non-crystalline La$_2$Si$_2$O$_7$, reaction La-O + NH3 → La-NH2 + H-O of one molecule with one La-O bond, one typical site: 2.43 Å bond, attacked La with 8 O neighbors, leaving O with 1 Si and 2 La neighbors, angles to the bond 108° and 157°; PBE0-D3(BJ) on r²SCAN+rVV10 geometries (remark: a learned potential made the glass); calculated Γ-point band gap of the cell before the molecule is introduced 6.59 eV; calculated E$_g$(Γ) of the cell in the reactant complex 6.64 eV; calculated Γ-point electronic gap of the cell in the reaction's final state 6.50 eV
non-crystalline Y$_2$O$_3$, reaction Y-O + NH3 → Y-NH2 + H-O of one molecule with one Y-O bond, for one 2.16 Å Y–O linkage taken as typical, its attacked Y having 6 bonds to O and its outgoing O bridging 4 Y at 87°, 100° and 105° to the linkage; PBE0-D3(BJ) on r²SCAN+rVV10 geometries (remark: a learned potential made the glass; the attacked bond doesn't fully break); calculated band gap E$_g$ at Γ for the transition structure 5.91 eV; calculated Γ-point electronic gap of the cell in the reaction's final state 5.89 eV
non-crystalline Na$_2$Si$_2$O$_5$, reaction Na-O + HF → Na-F + H-O of one molecule with one Na-O bond, at one 2.39 Å bond picked as typical, with the attacked Na bonded to 4 O, and the leaving O to 1 Si and 5 Na at angles of 80°, 81°, 105°, 117° and 155° to the bond; PBE0-D3(BJ) on r²SCAN+rVV10 geometries (remark: a learned potential made the glass); calculated Γ-point band gap of the cell before the molecule is introduced 6.20 eV
non-crystalline GeSe$_2$, reaction Se-Se + H2S → Se-SH + H-Se of one molecule with one Se-Se bond, one 2.35 Å bond taken as representative, with the attacked Se bonded to 1 Se and 1 Ge and the leaving Se bonded to 1 Se and 1 Ge at an angle of 94° to the bond; PBE0-D3(BJ) on r²SCAN+rVV10 geometries (remark: a learned potential made the glass; the highest of 2 saddles; leaves out any barrier to the bond's final parting; a higher saddle may lie on the way); calculated band gap E$_g$ at Γ for the transition structure 2.42 eV
non-crystalline WO$_3$, reaction W-O + H2O → W-OH + H-O of one molecule with one W-O bond, single typical site: bond length 1.94 Å, W under attack with 6 O neighbors, departing O with 2 W neighbors and a bond angle of 121°; PBE0-D3(BJ) on r²SCAN+rVV10 geometries (remark: a learned potential made the glass; its cells are open ones, with large voids); calculated Γ-point band gap of the cell before the molecule is introduced 4.34 eV; calculated E$_g$(Γ) of the cell in the reactant complex 4.33 eV; calculated Γ-point electronic gap of the cell in the reaction's final state 4.51 eV
silicon-rich amorphous SiN:H containing 13 at.% hydrogen (modeled as Si$_{52}$N$_{56}$H$_{16}$), reaction Si-H + NH3 → Si-NH2 + H2 of one molecule with one Si-H bond, at one 1.48 Å Si–H bond selected for a low transition-state energy, attacked Si coordinated by 1 H and 3 N, leaving H by 1 Si; PBE0-D3(BJ) on r²SCAN+rVV10 geometries (remark: the glass is a bond-switching model; a higher saddle may lie on the way); calculated band gap E$_g$ at Γ for the transition structure 4.10 eV
amorphous HfAl2O5, reaction Al-O + HCl → Al-Cl + H-O of one molecule with one Al-O bond, at one 1.8 Å bond picked for a low transition state and for a low product, with the attacked Al bonded to 4 O, and the leaving O to 3 Al at angles of 120° and 131° to the bond; PBE0-D3(BJ) on r²SCAN+rVV10 geometries (remark: a learned potential made the glass); calculated Γ-point band gap of the cell before the molecule is introduced 6.58 eV
non-crystalline GeO$_2$, reaction Ge-O + HCl → Ge-Cl + H-O of one molecule with one Ge-O bond, one scissile bond of 1.75 Å selected for a low-lying transition state, with 4 O around the target Ge and 2 Ge around the leaving O, whose other bond is at 119° to it; PBE0-D3(BJ) on r²SCAN+rVV10 geometries (remark: a learned potential made the glass); calculated Γ-point band gap of the cell before the molecule is introduced 6.01 eV; calculated E$_g$(Γ) of the cell in the reactant complex 5.38 eV; calculated Γ-point electronic gap of the cell in the reaction's final state 5.87 eV
non-crystalline As$_2$Se$_3$, reaction Se-Se + H2O → Se-OH + H-Se of one molecule with one Se-Se bond, one 2.36 Å bond taken as representative, with the attacked Se bonded to 1 Se and 1 As and the leaving Se bonded to 1 Se and 1 As at an angle of 108° to the bond; PBE0-D3(BJ) on r²SCAN+rVV10 geometries (remark: a learned potential made the glass); calculated Γ-point band gap of the cell before the molecule is introduced 2.58 eV; calculated E$_g$(Γ) of the cell in the reactant complex 2.59 eV; calculated Γ-point electronic gap of the cell in the reaction's final state 2.62 eV